Crystal; Space group; System; Functional; Remark; Result
AlBSbP; I2_12_12_1; -; HSE06; -; computed band gap 0.85 eV
HfTi2VO8 (hafnium titanium vanadium oxide); P-1; -; PW91; doubtful: it includes the strain energy of another functional's geometry; enthalpy of formation -3.03 eV per atom
Pt3Cd; Pm-3m; As substituting for Cd, 1 in 8; r²SCAN; -; substitutional energy 0.64 eV
Ba3CdInSb4; Cm; -; RPBE; -; enthalpy of formation -0.82 eV per atom
Si4Ge3C; P-43m; neutral Ge-on-C antisite (Ge_{C}), cell size N_atoms = 64; optB88-vdW; -; mean density of states in a window of roughly ±0.4 eV centred on E_F 0.066 states/eV per atom
intermetallic Ni3Ga2Sn2; C2/m; (001) slab, 14.7-Å-thick slab; PET-OMat-S (machine-learned potential); -; surface formation energy 0.83 J/m2
Ag3Zn3Ge2 (silver zinc germanide); Pmm2; neutral vacant Zn site (Va_{Zn}) (site 2 of 2), supercell size: 32 atoms, reference: pure elements; r²SCAN; doubtful: it includes the strain energy of another functional's geometry; defect formation energy 0.02 eV
MnZnS2 (manganese zinc sulfide); P4/mmm; substitutional Cu on the Mn site (Cu_{Mn}), 1 of 8 replaced; LDA; -; "unit-cell parameter a 3.455 Å; c 4.964 Å; doped-site bond distance d_avg, averaged over the 6 nearest neighbours 2.479 Å; volume change per atom -0.364 %"